DFT results

Calculations on the (103)[010] symmetric tilt grain boundary in C11b MoSi2 (0 K tensile test along the GB normal without lateral cell relaxation, 450 eV cutoff, 36-site bicrystal with a minimum width of 3.2 Å and a boundary every 12 Å) with r²SCAN yield a σ̄_lat at peak normal stress, tension positive of 8.3 GPa and a shear stress on the boundary plane at the highest normal stress of 0.0 GPa.